Relaxed structures from a DFT study of Ir on Sn's site in SnO2 (P42/mnm)

They can include metastable forms and reference structures, such as a clean host or a free molecule. Learned potentials proposed many of the starting structures, and made any amorphous part.

A periodic cell (IrO80Sn39, charge +2, net moment 1 μB), relaxed in HSE06:
120
Lattice="9.5091 -4.7546 -6.3757 -4.7546 -9.5091 6.3757 -9.5091 4.7546 -6.3757" pbc="T T T"
O 0.88 -0.877 -11.25
O 1.438 -3.262 -9.579
O -1.445 -1.456 -9.573
O -3.264 1.43 -9.581
Sn 0 0 -9.546
O -3.85 -5.717 -7.954
O -0.929 -3.847 -7.966
O 3.841 -3.832 -7.98
Sn -2.372 -2.382 -7.958
Sn 2.381 -2.375 -7.97
O -3.819 -0.928 -7.974
O 0.922 -0.92 -7.974
O -5.655 0.918 -7.972
O -3.434 -8.186 -6.375
O -1.505 -6.254 -6.376
O 3.301 -6.211 -6.376
Sn 0.003 -4.758 -6.376
Sn 4.741 -4.751 -6.376
Sn -4.764 -4.748 -6.376
O -3.298 -3.31 -6.376
O 1.46 -3.301 -6.376
O 6.213 -3.307 -6.376
O -6.205 -1.461 -6.376
O -1.447 -1.46 -6.376
Sn -4.741 -0.015 -6.376
Sn 0 0 -6.376
O -8.05 1.465 -6.376
O -3.297 1.453 -6.376
O -5.635 -8.632 -4.875
O -0.96 -8.593 -4.799
O 3.846 -8.582 -4.782
Sn -7.161 -7.111 -4.793
Sn 2.377 -7.132 -4.781
O -3.85 -5.718 -4.797
O 0.908 -5.681 -4.782
O 5.714 -5.67 -4.799
O -5.681 -3.847 -4.778
O -0.929 -3.847 -4.785
O 3.841 -3.832 -4.771
Sn -7.132 -2.377 -4.78
Sn -2.372 -2.382 -4.793
Sn 2.381 -2.375 -4.782
O -8.583 -0.907 -4.778
O -3.819 -0.928 -4.777
O 0.922 -0.92 -4.777
O -5.655 0.917 -4.779
Sn -7.104 2.357 -4.793
Sn 7.114 -7.154 -4.741
Sn -2.36 -7.109 -4.741
O -1.49 -10.939 -3.206
Sn -0.014 -9.497 -3.19
Sn 4.746 -9.522 -3.184
O -3.31 -8.053 -3.197
O 6.212 -8.071 -3.166
O 1.448 -8.05 -3.191
O -6.193 -6.246 -3.203
O -1.458 -6.192 -3.166
O 3.307 -6.213 -3.191
Sn -4.763 -4.767 -3.191
Sn 4.768 -4.767 -3.19
Sn -9.523 -4.742 -3.186
Sn 0.008 -4.741 -3.184
O -8.061 -3.295 -3.184
O -3.297 -3.316 -3.209
O 1.438 -3.262 -3.172
O -6.203 -1.459 -3.184
O -1.445 -1.456 -3.179
O -10.967 -1.438 -3.209
Sn -9.501 0.013 -3.191
Sn -4.741 -0.012 -3.186
Sn 0 0 -3.205
O -3.264 1.43 -3.17
Sn 2.349 -11.866 -1.582
O 0.9 -10.426 -1.596
O -5.677 -8.589 -1.598
O -0.936 -8.58 -1.598
O 3.828 -8.601 -1.598
Sn -7.136 -7.134 -1.594
Sn -2.383 -7.126 -1.582
Sn 2.377 -7.132 -1.595
O -8.596 -5.676 -1.604
O -3.826 -5.661 -1.59
O 0.927 -5.662 -1.598
O -10.469 -3.838 -1.576
O -5.663 -3.828 -1.593
O -0.905 -3.791 -1.578
Sn -11.869 -2.354 -1.634
Sn -7.132 -2.377 -1.595
Sn -2.395 -2.4 -1.634
Sn 2.406 -2.397 -1.582
O -8.601 -0.926 -1.593
O -3.795 -0.916 -1.576
O 0.88 -0.877 -1.5
O -1.458 -10.962 0
O 3.295 -10.973 0
Sn -0.014 -9.493 0
O -3.308 -8.049 0
O 1.45 -8.047 0
O -10.968 -6.202 0
O -6.215 -6.208 0
O -1.457 -6.198 0
Sn -9.496 -4.757 0
Sn -4.758 -4.75 0
Sn 0.009 -4.761 0
O -8.056 -3.298 0
O -3.25 -3.255 0
O -1.321 -1.323 0
Ir 0 0 0
O 0.9 -10.426 1.597
O -5.677 -8.588 1.599
O -0.936 -8.58 1.598
Sn -7.136 -7.134 1.594
Sn -2.383 -7.126 1.582
O -8.596 -5.676 1.605
O -3.826 -5.661 1.591
O -0.905 -3.791 1.578
O -1.491 -10.938 3.206
O -3.31 -8.053 3.197
O -6.193 -6.246 3.204
O -5.635 -8.632 4.875

A periodic cell (IrO80Sn39, charge +1, net moment 2 μB), relaxed in HSE06:
120
Lattice="9.5091 -4.7546 -6.3757 -4.7546 -9.5091 6.3757 -9.5091 4.7546 -6.3757" pbc="T T T"
O 0.884 -0.883 -11.229
O 1.435 -3.272 -9.576
O -1.448 -1.452 -9.565
Sn 0 0.001 -9.555
O -3.269 1.437 -9.575
O -3.84 -5.696 -7.962
O -0.931 -3.843 -7.966
O 3.835 -3.831 -7.977
Sn -2.378 -2.379 -7.964
Sn 2.374 -2.378 -7.97
O -3.828 -0.922 -7.97
O 0.92 -0.921 -7.973
O -5.667 0.927 -7.974
O -3.383 -8.135 -6.376
O -1.491 -6.246 -6.376
O 3.3 -6.209 -6.376
Sn -4.759 -4.75 -6.376
Sn -0.007 -4.763 -6.376
Sn 4.747 -4.75 -6.376
O -3.3 -3.303 -6.376
O 1.452 -3.303 -6.376
O 6.209 -3.3 -6.376
O -6.21 -1.454 -6.376
O -1.452 -1.457 -6.376
Sn -4.751 0 -6.376
Sn 0 0.001 -6.376
O -8.051 1.457 -6.376
O -3.295 1.458 -6.376
O -5.639 -8.625 -4.853
O -0.942 -8.594 -4.791
O 3.842 -8.584 -4.783
Sn -7.138 -7.127 -4.792
Sn -2.384 -7.137 -4.767
Sn 2.377 -7.131 -4.781
Sn 7.138 -7.126 -4.767
O -3.84 -5.696 -4.79
O 0.913 -5.678 -4.783
O 5.696 -5.668 -4.791
O -5.676 -3.837 -4.779
O -0.931 -3.843 -4.785
O 3.835 -3.831 -4.775
Sn -7.132 -2.377 -4.781
Sn -2.378 -2.379 -4.787
Sn 2.374 -2.378 -4.781
O -8.588 -0.916 -4.778
O -3.828 -0.922 -4.781
O 0.92 -0.921 -4.779
O -5.667 0.927 -4.778
Sn -7.126 2.374 -4.792
O -1.485 -10.945 -3.2
Sn -0.007 -9.504 -3.188
Sn 4.758 -9.511 -3.187
O -3.306 -8.056 -3.189
O 1.453 -8.053 -3.19
O 6.215 -8.054 -3.184
O -6.19 -6.236 -3.2
O -1.461 -6.208 -3.184
O 3.302 -6.21 -3.19
Sn -4.752 -4.757 -3.189
Sn -0.003 -4.751 -3.187
Sn 4.762 -4.759 -3.188
Sn -9.516 -4.749 -3.188
O -8.056 -3.298 -3.186
O -3.294 -3.3 -3.192
O 1.435 -3.272 -3.176
O -10.97 -1.453 -3.192
O -6.207 -1.455 -3.186
O -1.448 -1.452 -3.187
Sn -9.512 0.004 -3.189
Sn -4.747 -0.004 -3.188
Sn 0 0.001 -3.196
O -3.269 1.437 -3.176
Sn 2.371 -11.882 -1.584
O 0.912 -10.435 -1.598
O -5.675 -8.587 -1.597
O -0.926 -8.586 -1.595
O 3.833 -8.592 -1.597
Sn -7.129 -7.13 -1.594
Sn -2.377 -7.129 -1.589
Sn 2.377 -7.131 -1.595
O -8.589 -5.677 -1.601
O -3.824 -5.665 -1.59
O 0.921 -5.671 -1.597
O -10.451 -3.84 -1.585
O -5.667 -3.829 -1.593
O -0.914 -3.812 -1.586
Sn -11.893 -2.382 -1.609
Sn -7.132 -2.377 -1.595
Sn -2.371 -2.371 -1.609
Sn 2.383 -2.381 -1.584
O -8.596 -0.924 -1.593
O -3.813 -0.914 -1.585
O 0.884 -0.883 -1.523
O -1.459 -10.966 0
O 3.296 -10.965 0
Sn -0.004 -9.508 0
O -3.302 -8.051 0
O 1.456 -8.054 0
O -10.964 -6.208 0
O -6.207 -6.205 0
O -1.454 -6.205 0
Sn -9.501 -4.757 0
Sn 0.004 -4.757 0
Sn -4.748 -4.745 0
O -8.054 -3.299 0
O -3.264 -3.261 0
O -1.372 -1.373 0
Ir 0 0.001 0
O 0.912 -10.435 1.598
O -5.675 -8.587 1.597
O -0.926 -8.586 1.594
Sn -7.129 -7.13 1.594
Sn -2.377 -7.129 1.589
O -8.589 -5.677 1.601
O -3.824 -5.665 1.59
O -0.914 -3.812 1.586
O -1.486 -10.945 3.2
O -3.307 -8.056 3.189
O -6.19 -6.236 3.2
O -5.639 -8.625 4.853

A periodic cell (IrO80Sn39, net moment 1 μB), relaxed in HSE06:
120
Lattice="9.5091 -4.7546 -6.3757 -4.7546 -9.5091 6.3757 -9.5091 4.7546 -6.3757" pbc="T T T"
O 0.9 -0.9 -11.188
O 1.44 -3.288 -9.568
O -1.455 -1.454 -9.553
Sn 0 0.001 -9.571
O -3.283 1.449 -9.566
O -3.835 -5.683 -7.966
O -0.934 -3.842 -7.966
O 3.828 -3.832 -7.973
Sn -2.385 -2.376 -7.967
Sn 2.369 -2.379 -7.97
O -3.84 -0.918 -7.966
O 0.919 -0.921 -7.971
O -5.681 0.934 -7.974
O -3.354 -8.109 -6.376
O -1.481 -6.242 -6.376
O 3.299 -6.208 -6.376
Sn -4.758 -4.754 -6.376
Sn -0.014 -4.766 -6.376
Sn 4.752 -4.749 -6.376
O -3.304 -3.3 -6.376
O 1.447 -3.305 -6.376
O 6.204 -3.294 -6.376
O -1.459 -1.456 -6.376
O -6.215 -1.449 -6.376
Sn -4.763 0.014 -6.376
Sn 0 0.001 -6.376
O -8.049 1.449 -6.376
O -3.296 1.461 -6.376
O -5.654 -8.607 -4.812
O -0.928 -8.596 -4.784
O 3.84 -8.583 -4.784
Sn -2.396 -7.154 -4.778
Sn -7.116 -7.145 -4.788
Sn 2.378 -7.131 -4.782
Sn 7.152 -7.108 -4.778
O -3.835 -5.683 -4.785
O 0.915 -5.679 -4.784
O 5.684 -5.666 -4.784
O -5.672 -3.83 -4.779
O -0.934 -3.842 -4.786
O 3.829 -3.831 -4.779
Sn -7.132 -2.376 -4.781
Sn -2.385 -2.376 -4.785
Sn 2.369 -2.379 -4.782
O -8.592 -0.923 -4.779
O -3.839 -0.918 -4.785
O 0.919 -0.921 -4.781
O -5.681 0.933 -4.778
Sn -7.147 2.392 -4.788
O -1.471 -10.956 -3.19
Sn 0.001 -9.514 -3.186
Sn 4.763 -9.507 -3.189
O -3.299 -8.054 -3.177
O 1.457 -8.055 -3.19
O 6.214 -8.047 -3.193
O -6.194 -6.22 -3.192
O -1.459 -6.215 -3.193
O 3.298 -6.207 -3.19
Sn -9.509 -4.759 -3.19
Sn -4.747 -4.752 -3.187
Sn -0.007 -4.755 -3.189
Sn 4.755 -4.749 -3.186
O -8.052 -3.301 -3.186
O -3.295 -3.293 -3.183
O 1.44 -3.288 -3.184
O -10.968 -1.46 -3.183
O -6.211 -1.452 -3.186
O -1.455 -1.454 -3.199
Sn -9.517 -0.001 -3.187
Sn -4.755 0.006 -3.19
Sn 0 0.001 -3.181
O -3.283 1.449 -3.186
Sn 2.393 -11.9 -1.588
O 0.927 -10.441 -1.598
O -5.673 -8.586 -1.595
O -0.915 -8.59 -1.591
O 3.837 -8.584 -1.597
Sn -7.123 -7.129 -1.594
Sn -2.369 -7.132 -1.591
Sn 2.378 -7.131 -1.595
O -8.583 -5.676 -1.597
O -3.82 -5.666 -1.59
O 0.918 -5.678 -1.597
O -10.437 -3.841 -1.592
O -5.669 -3.828 -1.592
O -0.919 -3.824 -1.591
Sn -11.906 -2.4 -1.598
Sn -7.132 -2.376 -1.594
Sn -2.357 -2.353 -1.598
Sn 2.362 -2.362 -1.588
O -8.594 -0.925 -1.592
O -3.826 -0.911 -1.592
O 0.9 -0.9 -1.564
O -1.458 -10.969 0
O 3.295 -10.957 0
Sn 0.009 -9.522 0
O -3.295 -8.052 0
O 1.461 -8.058 0
O -10.958 -6.214 0
O -6.201 -6.203 0
O -1.45 -6.207 0
Sn -9.506 -4.759 0
Sn 0.004 -4.753 0
Sn -4.74 -4.741 0
O -8.053 -3.299 0
O -3.273 -3.265 0
O -1.4 -1.398 0
Ir 0 0.001 0
O 0.927 -10.441 1.598
O -5.673 -8.586 1.595
O -0.915 -8.59 1.59
Sn -7.123 -7.129 1.593
Sn -2.369 -7.132 1.591
O -8.582 -5.676 1.597
O -3.82 -5.666 1.59
O -0.919 -3.824 1.59
O -1.471 -10.956 3.19
O -3.299 -8.054 3.177
O -6.194 -6.22 3.192
O -5.654 -8.608 4.812

A periodic cell (IrO80Sn39, charge +2, net moment 1 μB), relaxed in DD-r2SCAN (24.3% exact exchange):
120
Lattice="9.4416 -4.7208 -6.343 -4.7208 -9.4416 6.343 -9.4416 4.7208 -6.343" pbc="T T T"
O 0.877 -0.874 -11.188
O 1.427 -3.241 -9.53
O -1.433 -1.444 -9.524
Sn 0 0 -9.496
O -3.243 1.417 -9.532
O -3.821 -5.679 -7.912
O -0.923 -3.818 -7.925
O 3.812 -3.803 -7.939
Sn -2.355 -2.365 -7.917
Sn 2.364 -2.358 -7.928
O -3.79 -0.924 -7.932
O 0.918 -0.916 -7.932
O -5.617 0.914 -7.931
O -3.407 -8.126 -6.343
O -1.49 -6.205 -6.343
O 3.279 -6.165 -6.343
Sn -4.73 -4.714 -6.343
Sn 0.002 -4.726 -6.343
Sn 4.707 -4.717 -6.343
O -3.276 -3.289 -6.343
O 1.447 -3.28 -6.343
O 6.169 -3.288 -6.343
O -6.159 -1.449 -6.343
O -1.434 -1.448 -6.343
Sn -4.707 -0.015 -6.343
Sn 0 0 -6.343
O -3.275 1.441 -6.343
O -7.996 1.454 -6.343
O -5.598 -8.568 -4.845
O -0.955 -8.53 -4.775
O 3.817 -8.52 -4.757
Sn -7.108 -7.063 -4.768
Sn 2.36 -7.081 -4.756
O -3.821 -5.679 -4.773
O 0.904 -5.643 -4.757
O 5.676 -5.632 -4.775
O -5.644 -3.818 -4.753
O -0.923 -3.818 -4.76
Sn -7.081 -2.36 -4.755
Sn -2.355 -2.365 -4.768
Sn 2.364 -2.358 -4.757
O -8.519 -0.903 -4.753
O -3.79 -0.924 -4.753
O 0.918 -0.916 -4.753
O -5.617 0.913 -4.755
Sn -7.055 2.342 -4.768
Sn -2.341 -7.057 -4.716
Sn 7.062 -7.106 -4.716
O 3.812 -3.803 -4.746
O -1.478 -10.859 -3.189
Sn 4.712 -9.455 -3.167
Sn -0.013 -9.43 -3.173
O -3.288 -7.998 -3.181
O 1.435 -7.995 -3.175
O -6.147 -6.201 -3.187
O 3.286 -6.168 -3.175
Sn -9.455 -4.709 -3.17
Sn -4.73 -4.734 -3.175
Sn 0.009 -4.707 -3.167
Sn 4.734 -4.733 -3.173
O -8.006 -3.274 -3.168
O -3.276 -3.296 -3.193
O 1.427 -3.241 -3.156
O -10.886 -1.425 -3.194
O -6.156 -1.447 -3.168
O -1.433 -1.444 -3.161
Sn -9.433 0.013 -3.175
Sn -4.707 -0.012 -3.17
Sn 0 0 -3.19
O -3.243 1.417 -3.153
O 6.166 -8.017 -3.149
O -1.445 -6.146 -3.149
Sn 2.334 -11.784 -1.574
O 0.896 -10.355 -1.588
O -5.638 -8.526 -1.59
O -0.931 -8.518 -1.589
O 3.798 -8.539 -1.589
Sn -7.085 -7.083 -1.585
Sn -2.366 -7.077 -1.574
Sn 2.36 -7.081 -1.587
O -8.533 -5.639 -1.596
O -3.797 -5.624 -1.582
O 0.923 -5.623 -1.589
O -10.396 -3.809 -1.567
O -5.625 -3.799 -1.586
O -0.9 -3.762 -1.569
Sn -7.081 -2.36 -1.586
Sn -2.38 -2.385 -1.626
Sn 2.387 -2.379 -1.574
Sn -11.783 -2.336 -1.626
O -8.538 -0.922 -1.585
O -3.766 -0.911 -1.567
O 0.877 -0.874 -1.497
O -1.446 -10.883 0
O 3.276 -10.896 0
Sn -0.013 -9.427 0
O -3.287 -7.994 0
O 1.438 -7.992 0
O -10.89 -6.154 0
O -6.168 -6.162 0
O -1.445 -6.152 0
Sn -9.428 -4.725 0
Sn -4.723 -4.716 0
Sn 0.01 -4.728 0
O -8 -3.277 0
O -3.231 -3.236 0
O -1.314 -1.316 0
Ir 0 0 0
O 0.896 -10.355 1.589
O -5.638 -8.526 1.59
O -0.931 -8.518 1.59
Sn -7.085 -7.083 1.586
Sn -2.366 -7.077 1.575
O -8.533 -5.639 1.597
O -3.797 -5.624 1.583
O -0.9 -3.762 1.57
O -1.478 -10.859 3.189
O -3.288 -7.998 3.182
O -6.147 -6.201 3.187
O -5.598 -8.568 4.846

A periodic cell (IrO80Sn39, charge +1, net moment 2 μB), relaxed in DD-r2SCAN (24.3% exact exchange):
120
Lattice="9.4416 -4.7208 -6.343 -4.7208 -9.4416 6.343 -9.4416 4.7208 -6.343" pbc="T T T"
O 0.882 -0.881 -11.165
O 1.424 -3.252 -9.526
O -1.436 -1.441 -9.516
Sn 0 0 -9.505
O -3.248 1.424 -9.526
O -3.811 -5.658 -7.92
O -0.926 -3.814 -7.925
O 3.806 -3.802 -7.936
Sn -2.361 -2.362 -7.923
Sn 2.358 -2.362 -7.929
O -3.799 -0.918 -7.929
O 0.916 -0.917 -7.931
O -5.629 0.922 -7.932
O -3.357 -8.077 -6.343
O -1.477 -6.199 -6.343
O 3.278 -6.164 -6.343
Sn -4.725 -4.717 -6.343
Sn -0.007 -4.73 -6.343
Sn 4.713 -4.717 -6.343
O -3.279 -3.282 -6.343
O 1.44 -3.282 -6.343
O 6.165 -3.281 -6.343
O -6.164 -1.443 -6.343
O -1.44 -1.446 -6.343
Sn -4.717 -0.001 -6.343
Sn 0 0 -6.343
O -7.997 1.446 -6.343
O -3.274 1.445 -6.343
O -5.603 -8.561 -4.822
O -0.937 -8.532 -4.766
O 3.812 -8.522 -4.758
Sn -7.086 -7.078 -4.767
Sn 2.36 -7.081 -4.756
O -3.811 -5.658 -4.765
O 0.908 -5.641 -4.758
O 5.657 -5.631 -4.766
O -5.638 -3.809 -4.754
O -0.926 -3.814 -4.76
Sn -7.081 -2.36 -4.756
Sn -2.361 -2.362 -4.763
Sn 2.358 -2.362 -4.757
O -8.524 -0.912 -4.754
O -3.799 -0.918 -4.757
O 0.916 -0.917 -4.754
O -5.629 0.922 -4.754
Sn -7.076 2.357 -4.767
Sn -2.365 -7.085 -4.741
Sn 7.086 -7.077 -4.741
O 3.806 -3.802 -4.75
O -1.472 -10.866 -3.183
Sn -0.007 -9.437 -3.171
Sn 4.723 -9.445 -3.17
O -3.285 -8.001 -3.173
O 1.44 -7.998 -3.173
O 6.169 -8 -3.167
O -6.145 -6.19 -3.183
O -1.448 -6.162 -3.167
O 3.28 -6.164 -3.173
Sn -9.449 -4.717 -3.171
Sn -4.719 -4.724 -3.173
Sn -0.002 -4.717 -3.17
Sn 4.728 -4.725 -3.171
O -8.001 -3.277 -3.169
O -3.273 -3.28 -3.176
O 1.424 -3.251 -3.159
O -10.89 -1.441 -3.176
O -6.161 -1.444 -3.169
O -1.436 -1.441 -3.17
Sn -9.444 0.003 -3.173
Sn -4.714 -0.004 -3.171
Sn 0 0 -3.181
O -3.248 1.424 -3.16
Sn 2.355 -11.799 -1.576
O 0.908 -10.363 -1.589
O -5.637 -8.525 -1.588
O -0.922 -8.524 -1.586
O 3.804 -8.53 -1.589
Sn -7.079 -7.08 -1.586
Sn -2.36 -7.079 -1.58
Sn 2.36 -7.081 -1.586
O -8.527 -5.64 -1.593
O -3.795 -5.627 -1.582
O 0.917 -5.633 -1.589
O -10.378 -3.811 -1.577
O -5.629 -3.801 -1.585
O -0.91 -3.784 -1.577
Sn -11.806 -2.364 -1.601
Sn -7.081 -2.36 -1.586
Sn -2.356 -2.357 -1.601
Sn 2.366 -2.363 -1.576
O -8.533 -0.92 -1.585
O -3.784 -0.91 -1.576
O 0.882 -0.881 -1.52
O -1.447 -10.887 0
O 3.276 -10.888 0
Sn -0.003 -9.441 0
O -3.281 -7.996 0
O 1.443 -7.999 0
O -10.886 -6.161 0
O -6.161 -6.16 0
O -1.442 -6.159 0
Sn -9.434 -4.724 0
Sn -4.714 -4.712 0
Sn 0.004 -4.724 0
O -7.999 -3.278 0
O -3.244 -3.243 0
O -1.364 -1.365 0
Ir 0 0 0
O 0.908 -10.364 1.59
O -5.637 -8.525 1.588
O -0.922 -8.524 1.586
Sn -7.079 -7.08 1.586
Sn -2.36 -7.079 1.58
O -8.527 -5.64 1.593
O -3.795 -5.627 1.583
O -0.91 -3.784 1.578
O -1.473 -10.866 3.183
O -3.285 -8.001 3.173
O -6.145 -6.19 3.184
O -5.603 -8.561 4.823

A periodic cell (IrO80Sn39, net moment 1 μB), relaxed in DD-r2SCAN (24.3% exact exchange):
120
Lattice="9.4416 -4.7208 -6.343 -4.7208 -9.4416 6.343 -9.4416 4.7208 -6.343" pbc="T T T"
O 0.897 -0.898 -11.125
O 1.429 -3.268 -9.518
O -1.443 -1.442 -9.504
Sn 0 0 -9.52
O -3.263 1.436 -9.516
O -3.806 -5.645 -7.925
O -0.928 -3.812 -7.925
O 3.799 -3.803 -7.931
Sn -2.367 -2.36 -7.926
Sn 2.353 -2.363 -7.928
O -3.81 -0.914 -7.925
O 0.914 -0.917 -7.929
O -5.642 0.928 -7.932
O -3.326 -8.048 -6.343
O -1.467 -6.194 -6.343
O 3.278 -6.163 -6.343
Sn -4.724 -4.721 -6.343
Sn -0.014 -4.733 -6.343
Sn 4.718 -4.716 -6.343
O -3.282 -3.279 -6.343
O 1.435 -3.284 -6.343
O 6.159 -3.274 -6.343
O -6.169 -1.438 -6.343
O -1.446 -1.444 -6.343
Sn -4.729 0.012 -6.343
Sn 0 0 -6.343
O -7.995 1.438 -6.343
O -3.275 1.448 -6.343
O -5.618 -8.543 -4.782
O -0.923 -8.533 -4.759
O 3.81 -8.521 -4.759
Sn -7.067 -7.094 -4.763
Sn -2.378 -7.103 -4.753
Sn 2.36 -7.081 -4.757
Sn 7.099 -7.06 -4.753
O -3.806 -5.645 -4.76
O 0.911 -5.641 -4.759
O 5.644 -5.629 -4.759
O -5.634 -3.801 -4.754
O -0.928 -3.812 -4.761
O 3.8 -3.803 -4.754
Sn -7.081 -2.36 -4.756
Sn -2.367 -2.36 -4.76
Sn 2.353 -2.362 -4.757
O -8.529 -0.919 -4.754
O -3.81 -0.914 -4.76
O 0.914 -0.917 -4.756
O -5.643 0.928 -4.753
Sn -7.096 2.374 -4.763
O -1.458 -10.878 -3.173
Sn 0 -9.446 -3.169
Sn 4.728 -9.44 -3.172
O -3.278 -7.999 -3.161
O 1.444 -8.001 -3.173
O 6.167 -7.993 -3.176
O -6.15 -6.174 -3.175
O -1.447 -6.169 -3.176
O 3.276 -6.161 -3.173
Sn -9.442 -4.725 -3.173
Sn -4.714 -4.719 -3.17
Sn -0.007 -4.722 -3.172
Sn 4.721 -4.716 -3.169
O -7.997 -3.28 -3.17
O -3.274 -3.272 -3.167
O 1.429 -3.268 -3.167
O -10.888 -1.448 -3.167
O -6.165 -1.441 -3.17
O -1.443 -1.442 -3.182
Sn -9.449 -0.001 -3.17
Sn -4.721 0.005 -3.173
Sn 0 0 -3.165
O -3.263 1.437 -3.169
Sn 2.375 -11.815 -1.579
O 0.921 -10.369 -1.589
O -5.635 -8.524 -1.586
O -0.911 -8.527 -1.582
O 3.808 -8.522 -1.589
Sn -7.074 -7.079 -1.585
Sn -2.354 -7.082 -1.583
Sn 2.36 -7.081 -1.586
O -8.521 -5.638 -1.588
O -3.793 -5.629 -1.582
O 0.913 -5.64 -1.588
O -10.365 -3.812 -1.584
O -5.632 -3.8 -1.584
O -0.915 -3.797 -1.582
Sn -11.82 -2.382 -1.589
Sn -7.081 -2.36 -1.586
Sn -2.343 -2.339 -1.589
Sn 2.346 -2.347 -1.579
O -8.531 -0.92 -1.584
O -3.798 -0.908 -1.584
O 0.897 -0.898 -1.56
O -1.446 -10.89 0
O 3.274 -10.879 0
Sn 0.008 -9.454 0
O -3.275 -7.997 0
O 1.448 -8.003 0
O -10.88 -6.167 0
O -6.156 -6.158 0
O -1.439 -6.162 0
Sn -9.439 -4.725 0
Sn -4.707 -4.709 0
Sn 0.003 -4.72 0
O -7.999 -3.278 0
O -3.255 -3.248 0
O -1.395 -1.394 0
Ir 0 0 0
O 0.921 -10.369 1.59
O -5.635 -8.524 1.587
O -0.911 -8.527 1.583
Sn -7.074 -7.079 1.586
Sn -2.354 -7.082 1.583
O -8.521 -5.638 1.589
O -3.793 -5.629 1.582
O -0.915 -3.797 1.583
O -1.458 -10.878 3.174
O -3.278 -7.999 3.161
O -6.15 -6.174 3.176
O -5.618 -8.543 4.782

A periodic cell (IrO80Sn39, charge +2, net moment 1 μB), relaxed in r2SCAN:
120
Lattice="9.5192 -4.7596 -6.4013 -4.7596 -9.5192 6.4013 -9.5192 4.7596 -6.4013" pbc="T T T"
O 0.885 -0.883 -11.289
O 1.438 -3.267 -9.617
O -1.446 -1.456 -9.611
Sn 0 0 -9.581
O -3.267 1.429 -9.619
O -3.854 -5.722 -7.985
O -0.93 -3.85 -7.998
O 3.844 -3.834 -8.013
Sn -2.374 -2.385 -7.991
Sn 2.383 -2.378 -8.001
O -3.822 -0.93 -8.005
O 0.924 -0.923 -8.004
O -5.661 0.92 -8.004
O -3.419 -8.177 -6.401
O -1.5 -6.253 -6.401
O 3.305 -6.217 -6.401
Sn -4.769 -4.751 -6.401
Sn 0.002 -4.764 -6.401
Sn 4.745 -4.755 -6.401
O -3.302 -3.314 -6.401
O 1.461 -3.307 -6.401
O 6.22 -3.313 -6.401
O -6.21 -1.461 -6.401
O -1.448 -1.461 -6.401
Sn -4.745 -0.016 -6.401
Sn 0 0 -6.401
O -8.061 1.465 -6.401
O -3.301 1.454 -6.401
O -5.645 -8.636 -4.888
O -0.96 -8.602 -4.819
O 3.848 -8.591 -4.801
Sn 7.124 -7.16 -4.765
Sn -7.167 -7.119 -4.812
Sn -2.364 -7.119 -4.765
Sn 2.38 -7.139 -4.8
O -3.854 -5.723 -4.817
O 0.912 -5.688 -4.8
O 5.72 -5.676 -4.819
O -5.689 -3.849 -4.796
O -0.93 -3.85 -4.804
O 3.844 -3.835 -4.789
Sn -7.139 -2.38 -4.799
Sn -2.374 -2.385 -4.811
Sn 2.383 -2.378 -4.801
O -8.59 -0.911 -4.796
O -3.822 -0.93 -4.796
O 0.924 -0.923 -4.798
O -5.661 0.92 -4.798
Sn -7.112 2.359 -4.812
O -1.492 -10.949 -3.218
Sn -0.014 -9.507 -3.202
Sn 4.752 -9.531 -3.197
O -3.314 -8.063 -3.21
O 1.448 -8.06 -3.204
O 6.219 -8.08 -3.181
O -6.197 -6.253 -3.216
O -1.459 -6.199 -3.181
O 3.311 -6.219 -3.204
Sn -4.767 -4.771 -3.203
Sn 4.774 -4.772 -3.202
Sn -9.533 -4.747 -3.199
Sn 0.007 -4.748 -3.197
O -8.071 -3.3 -3.197
O -3.3 -3.32 -3.22
O 1.438 -3.267 -3.185
O -6.208 -1.459 -3.197
O -1.446 -1.456 -3.191
O -10.978 -1.44 -3.22
Sn -9.512 0.011 -3.203
Sn -4.746 -0.012 -3.199
Sn 0 0 -3.221
O -3.268 1.429 -3.183
Sn 2.352 -11.879 -1.589
O 0.902 -10.439 -1.602
O -5.684 -8.596 -1.602
O -0.938 -8.589 -1.604
O 3.83 -8.609 -1.604
Sn -7.143 -7.141 -1.6
Sn -2.386 -7.134 -1.589
Sn 2.38 -7.14 -1.601
O -8.604 -5.685 -1.611
O -3.83 -5.67 -1.597
O 0.929 -5.67 -1.604
O -10.479 -3.843 -1.582
O -5.671 -3.831 -1.6
O -0.905 -3.797 -1.584
Sn -11.884 -2.359 -1.635
Sn -7.139 -2.38 -1.601
Sn -2.395 -2.401 -1.635
Sn 2.407 -2.4 -1.589
O -8.607 -0.928 -1.6
O -3.799 -0.917 -1.582
O 0.885 -0.883 -1.512
O -1.458 -10.973 0
O 3.302 -10.984 0
Sn -0.015 -9.504 0
O -3.312 -8.059 0
O 1.451 -8.058 0
O -10.98 -6.206 0
O -6.22 -6.213 0
O -1.458 -6.205 0
Sn -9.504 -4.764 0
Sn -4.762 -4.755 0
Sn 0.009 -4.768 0
O -8.065 -3.303 0
O -3.26 -3.266 0
O -1.341 -1.342 0
Ir 0 0 0
O 0.901 -10.439 1.603
O -5.684 -8.596 1.603
O -0.938 -8.589 1.605
Sn -7.143 -7.141 1.601
Sn -2.386 -7.134 1.59
O -8.604 -5.685 1.612
O -3.83 -5.67 1.598
O -0.906 -3.797 1.585
O -1.492 -10.948 3.218
O -3.314 -8.063 3.211
O -6.197 -6.253 3.216
O -5.645 -8.636 4.889
